compound; symmetry; method; Drude plasma energy ħΩ_p [eV]; root mean square (RMS) electron velocity on the Fermi surface [×10⁵ m/s]; ρλ [×10⁻¹⁶ Ω m²]; ωp,min [eV]; ωp,max [eV]; ρλ product along the best axis [×10⁻¹⁶ Ω m²]
La-Sc-Ag compound La5ScAg4; P4/mmm, tetragonal; r2SCAN; 3.33; 3.64; 17.9; 2.14; 3.78; 14.2
La3Cu2Zn2As4 (lanthanum copper zinc arsenide); P-3m1, trigonal; r2SCAN; 2.98; 3.18; 19.7; 1.99; 3.36; 16.3
La-Ag-Zn compound La2Ag6Zn3; P-62m, hexagonal; r2SCAN; 3.52; 4.16; 17.7; 2.93; 4.46; 11.3
Sc-W-Bi compound Sc6WBi2; P-62m, hexagonal; r2SCAN; 0.98; 1.72; 95.4; 0.71; 1.09; 77.4